DFT results

Al4Si3O12 [I-42d], temperature: 300 by hybrid DFT (HSE06) -> lattice thermal conductivity along c at 300 K by the Boltzmann equation in HSE06 15.53 W/(m K)
rutile hafnium dioxide, temperature: 300 by hybrid DFT (HSE06) -> lattice thermal conductivity along c at 300 K by the Boltzmann equation in HSE06 36.42 W/(m K) [experiment: HfO2 (phase not stated): thermal conductivity = 1.14 W/(m K) (298 to 698 K)]
LaTlSe2 [R-3m], temperature: 300 by hybrid DFT (HSE06) -> lattice thermal conductivity along c at 300 K by the Boltzmann equation in HSE06 0.66 W/(m K)
Lu2O4 [P21/c], temperature: 300 by hybrid DFT (HSE06) -> lattice thermal conductivity along c at 300 K by the Boltzmann equation in HSE06 10.38 W/(m K)
AgCuLi4Sb2 [P-4m2], temperature: 300 by hybrid DFT (HSE06) -> lattice thermal conductivity along c at 300 K by the Boltzmann equation in HSE06 1.73 W/(m K)
HfGeTe4 [Cmc21], temperature: 300 by HSE06+D3 -> lattice thermal conductivity along c at 300 K by the Boltzmann equation in HSE06 3.06 W/(m K)
MgYLiF6 [P312], temperature: 300 by hybrid DFT (HSE06) -> lattice thermal conductivity along c at 300 K by the Boltzmann equation in HSE06 4.97 W/(m K)
Ta7Cu3O19 [P-1], temperature: 300 by hybrid DFT (HSE06) -> lattice thermal conductivity along c at 300 K by the Boltzmann equation in HSE06 3.99 W/(m K)
calcite-type GaBO3 [R-3c], temperature: 300 by hybrid DFT (HSE06) -> lattice thermal conductivity along c at 300 K by the Boltzmann equation in HSE06 15.89 W/(m K)
C2ON2 [Pbcn], temperature: 300 by hybrid DFT (HSE06) -> lattice thermal conductivity along c at 300 K by the Boltzmann equation in HSE06 186.86 W/(m K)
Ga2LiAsSe2 [I-4m2], temperature: 300 by hybrid DFT (HSE06) -> lattice thermal conductivity along c at 300 K by the Boltzmann equation in HSE06 7.71 W/(m K)
MgZnS2 [I-42d], temperature: 300 by hybrid DFT (HSE06) -> lattice thermal conductivity along c at 300 K by the Boltzmann equation in HSE06 15.53 W/(m K)
BaCu2O4 [Cmmm], temperature: 300 by hybrid DFT (HSE06) -> lattice thermal conductivity along c at 300 K by the Boltzmann equation in HSE06 5.09 W/(m K)
anatase-type zirconium oxide, temperature: 300, grain: 20 by hybrid DFT (HSE06) -> lattice thermal conductivity along c at 300 K by the Boltzmann equation in HSE06 9.50 W/(m K) [experiment: ZrO2 (phase not stated): thermal conductivity = 2 W/(m K) (typical value)]
Sm4Ti3O12 [R-3], temperature: 300 by hybrid DFT (HSE06) -> lattice thermal conductivity along c at 300 K by the Boltzmann equation in HSE06 1.48 W/(m K)
RbBaSnNbO6 [F-43m], temperature: 300 by hybrid DFT (HSE06) -> lattice thermal conductivity along c at 300 K by the Boltzmann equation in HSE06 8.50 W/(m K)
scandium(III) oxide [R-3c], temperature: 300 by hybrid DFT (HSE06) -> lattice thermal conductivity along c at 300 K by the Boltzmann equation in HSE06 15.81 W/(m K) [experiment: Sc2O3 (bixbyite, Ia-3): thermal conductivity = 16.5 W/(m K) (303 K, undoped)]
lutetium(III) oxide [R-3c], temperature: 300 by hybrid DFT (HSE06) -> lattice thermal conductivity along c at 300 K by the Boltzmann equation in HSE06 14.45 W/(m K) [experiment: Lu2O3 (bixbyite, Ia-3): thermal conductivity = 12.2 W/(m K) (298 K, undoped)]
lanthanum tantalate [P21/c], temperature: 300 by hybrid DFT (HSE06) -> lattice thermal conductivity along c at 300 K by the Boltzmann equation in HSE06 1.35 W/(m K)
AlMgAsSe [Pmm2], temperature: 300 by hybrid DFT (HSE06) -> lattice thermal conductivity along c at 300 K by the Boltzmann equation in HSE06 15.22 W/(m K)
aluminium sulphide [Cmc21], temperature: 300 by hybrid DFT (HSE06) -> lattice thermal conductivity along c at 300 K by the Boltzmann equation in HSE06 13.23 W/(m K)
Bi3NaGe2As6O24 [P-3], temperature: 300 by hybrid DFT (HSE06) -> lattice thermal conductivity along c at 300 K by the Boltzmann equation in HSE06 1.09 W/(m K)
Al3SiCN3 [Pmn21], temperature: 300 by hybrid DFT (HSE06) -> lattice thermal conductivity along c at 300 K by the Boltzmann equation in HSE06 182.99 W/(m K)
Ir2SnBaO6 [C2/m], temperature: 300 by hybrid DFT (HSE06) -> lattice thermal conductivity along c at 300 K by the Boltzmann equation in HSE06 3.47 W/(m K)
Sr3UO6 [P21/c], temperature: 300 by hybrid DFT (HSE06) -> lattice thermal conductivity along c at 300 K by the Boltzmann equation in HSE06 1.58 W/(m K)
CuLiO2 [P63/m], temperature: 300 by hybrid DFT (HSE06) -> lattice thermal conductivity along c at 300 K by the Boltzmann equation in HSE06 71.87 W/(m K)
4H-gallium(III) phosphide, temperature: 300 by hybrid DFT (HSE06) -> lattice thermal conductivity along c at 300 K by the Boltzmann equation in HSE06 85.00 W/(m K) [experiment: GaP (F-43m): thermal conductivity = 110 W/(m K) (300 K)]
2H-LiTaS2 [P63/mmc], temperature: 300 by hybrid DFT (HSE06) -> lattice thermal conductivity along c at 300 K by the Boltzmann equation in HSE06 2.26 W/(m K)
VAl3O7 [R3m], temperature: 300 by hybrid DFT (HSE06) -> lattice thermal conductivity along c at 300 K by the Boltzmann equation in HSE06 9.62 W/(m K)
CsCuO [I4/mmm], temperature: 300 by hybrid DFT (HSE06) -> lattice thermal conductivity along c at 300 K by the Boltzmann equation in HSE06 0.91 W/(m K)
LaOS [Cmce], temperature: 300 by hybrid DFT (HSE06) -> lattice thermal conductivity along c at 300 K by the Boltzmann equation in HSE06 6.79 W/(m K)
ZrBa4N4 [P-1], temperature: 300 by hybrid DFT (HSE06) -> lattice thermal conductivity along c at 300 K by the Boltzmann equation in HSE06 1.08 W/(m K)